Calculated properties

formula; symmetry; case; functional; remark; result
CH3C(CH)C(CH2)CH3* + O* → CH3C(C)C(CH2)CH3* + OH* on Ru(0001); -; -; RPBE//rev-vdW-DF2; -; energy barrier measured from the isolated adsorbed reactants 1.42 eV
low quartz (SiO2); -; complex formed by an interstitial copper atom and aluminum at the silicon position, charge -1, spin 1/2, about C2 symmetry, nucleus: Cu with 2 O at 2.07 Å and 1 Si at 2.30 Å, part of the defect and with the most spin; PBEsol on HSE06 geometries; "transition-metal guests' couplings missed their lab check; this charge is never the stable one; the orbital term is left out, and may be large"; ⁶³Cu anisotropic HFCC T with A∥ = A_iso + 2T 35.6 MHz
Mg in place of Al at the 180° domain wall on (10-10) in wurtzite AlN; -; the zigzag inversion boundary IDB*, at -2% biaxial strain across the polar axis, charge -1, one defect per 92 Å² of wall; r2SCAN+rVV10; -; "shortest bond distance around Mg at the energetically preferred domain-wall site 1.99 angstrom; Bader charge on Mg at the lowest-energy domain-wall site 1.69 e; min. Mg bond length (preferred domain) 1.99 angstrom; Bader charge of Mg in its preferred domain 1.69 e"
OH/NH-terminated β-Si3N4(0001) (6.0/6.0 per nm²) after swapping 2.0 OH per nm² for Cl; -; 1.50 nm² surface cell; r2SCAN+rVV10; the starting surface has a lower form; ΔE_vac vs. the unmodified surface (referenced to the potential deep in the slab) -0.11 eV
WN; Pm-3m; interstitial hydrogen atom, lowest-energy site, H coordinated by 6 W, relative to gas-phase H2; r2SCAN; not checked against measurements; "solution energy without ZPE correction 0.12 eV; heat of solution with zero-point correction 0.13 eV"
bixbyite In2O3; -; oxygen interstitial, N↑ − N↓ equivalent to 0 μB at q = +2 and 1 μB at q = +1, higher-lying local minimum at q = +2; DD-r2SCAN; "one vibration describes it poorly; the host also self-traps holes; such barriers missed their lab check, and real ones can be far lower"; classical activation energy for hole capture at charge +1, from the CC diagram 0.73 eV
the gas-phase dissociative electron attachment e⁻ + Ti(NH2)(NMe2) → Ti(NH2) + NMe2⁻; -; -; B2GP-PLYP-D3(BJ)//ωB97X-D3(BJ); "not checked against measurements; a structure keeps a stray imaginary mode"; 0 K thermochemical threshold energy 3.15 eV
Si impurity at the fcc Ir Σ9 (221)[1-10] symmetric tilt GB; -; interstitial occupancy, solute areal density of 4.51×10¹⁴ cm⁻²; PBEsol + Landauer transport; "the same calculation in r2SCAN missed its lab check on pure metals' clean boundaries; may not be converged"; "excess specific resistance relative to the clean boundary 0.064 fΩ m²; RA 0.674 fΩ m²; ⟨R⟩, average electron reflection probability 57.1 %; ballistic Landauer conductance per unit area 0.8462 ×10¹⁵ S/m²"